First-principles data

Compound, Symmetry, System, measured, Theory, Result
TiUNa2O6, R3, -, -, DFT-r2SCAN, computed band gap 2.46 eV
CrMnCsSe2, I-4m2, -, -, DFT-r2SCAN, ρ 4.98 g/cm³; formation energy ΔEcp relative to the most competing phases 23 meV atom⁻¹; cohesive energy (E_coh) 3.51 eV atom⁻¹
CuNa2As, Cmcm, -, -, DFT-HSE06, computed minimum direct energy gap 1.39 eV
Pt2EuNa2, P-3m1, -, -, DFT-PBE, cell volume per atom 24.9 Å³ per atom
TaRbSe3, C2/m, spin-restricted, -, r2SCAN+rVV10, G-modulus 17.7 GPa; Young's modulus of elasticity 44.7 GPa
Fe2TiO4, C2/m, -, "Fe2TiO4 (ulvöspinel, Fd-3m): density = 4.78 g/cm³ (specific gravity of mineral)", r2SCAN+U, ρ 4.64 g/cm³; formation energy ΔEcp relative to the most competing phases 89 meV atom⁻¹
Pt2Ti, I4/mmm, -, -, r2SCAN+D4, ρ 15.93 g/cm³; formation energy ΔEcp relative to the most competing phases 126 meV atom⁻¹; N(EF) 0.53 per eV per atom
Lu6Sr4O13, C2/m, -, -, r2SCANh, computed band gap 4.46 eV
TiMnSr2O6, Fm-3m, -, -, r2SCAN+U, net magnetic moment μ 0.00 μ_B/atom
MnB2O4, C2/c, -, -, r2SCAN+U, maximum local magnetic moment 4.25 μB; volume magnetization μ0M 0.00 T
NbTa2I7, Immm, spin-restricted, -, r2SCAN+rVV10, computed minimum direct energy gap 0.18 eV
GaNaK2P2, Ibam, -, -, DFT-PBE, net magnetic moment μ 0.00 μ_B/atom